Simulation summary

TiSn2S3Se3 (space group P3m1), -1.6% biaxial strain in the (0001) plane by DFT-r2SCAN → density of electronic states g(E) within roughly 0.2 eV on either side of the Fermi level 0.068 states/eV per atom
Ga$_2$InBP$_4$ (space group #156) by DFT (LDA) (remark: doubtful) → density of electronic states g(E) within roughly 0.2 eV on either side of the Fermi level 0.043 states/eV per atom
MoReS2Se2 (space group P3m1) by DFT-r2SCAN → density of electronic states g(E) within roughly 0.2 eV on either side of the Fermi level 0.479 states/eV per atom
intermetallic Li$_2$InPb (space group #225) by DFT-PBEsol (remark: doubtful) → density of electronic states g(E) within roughly 0.2 eV on either side of the Fermi level 0.336 states/eV per atom, average v$_F$ 11.59 10⁵ m/s
Zr3CN2 (space group P-3m1), -1.5% biaxial strain in the (11-20) plane by DFT-PBE → density of electronic states g(E) within roughly 0.2 eV on either side of the Fermi level 0.292 states/eV per atom
lead silicide (Pb$_2$Si) (space group #44), uniaxial strain ∥ [100]: +0.75% by DFT-PBE → density of electronic states g(E) within roughly 0.2 eV on either side of the Fermi level 0.218 states/eV per atom, energy relative to the unstrained structure 0.133 meV atom⁻¹, applied uniaxial stress (σ > 0 for tension) 0.164 GPa
yttrium gallium tin antimonide (Y$_2$GaSn$_2$Sb) (space group #38) by DFT-r2SCAN → density of electronic states g(E) within roughly 0.2 eV on either side of the Fermi level 0.340 states/eV per atom
intermetallic CuZn$_4$ (space group #12), uniaxial strain ∥ [100]: +3% by DFT-PBE → density of electronic states g(E) within roughly 0.2 eV on either side of the Fermi level 0.195 states/eV per atom, applied uniaxial stress (σ > 0 for tension) 3.811 GPa
barium lanthanum iridium oxide (Ba$_2$LaIrO$_6$) (space group #225) by DFT-PBE (remark: doubtful) → density of electronic states g(E) within roughly 0.2 eV on either side of the Fermi level 0.352 states/eV per atom
MoAs (space group I41md), on the lattice of NbAs by WC → density of electronic states g(E) within roughly 0.2 eV on either side of the Fermi level 0.774 states/eV per atom, average v$_F$ 3.249 10⁵ m/s
yttrium palladium silicide (YPd$_2$Si$_2$) (space group #139), fixed YNi$_2$Si$_2$ cell by DFT-PBEsol → density of electronic states g(E) within roughly 0.2 eV on either side of the Fermi level 0.432 states/eV per atom, unscreened plasma energy averaged over polarisation directions 5.809 eV, bare in-plane plasma frequency ω$_p$,ab 4.951 eV, c-axis Drude plasma frequency 7.227 eV, ρ$_{0λ}$ averaged over transport directions 10.12 10⁻¹⁶ Ω m², ab-plane ρ × λ 12.96 10⁻¹⁶ Ω m²
silver vanadium oxide (Ag$_4$VO$_4$) (space group #82), -0.5% biaxial strain parallel to (100) by DFT-PBE (remark: doubtful) → density of electronic states g(E) within roughly 0.2 eV on either side of the Fermi level 0.198 states/eV per atom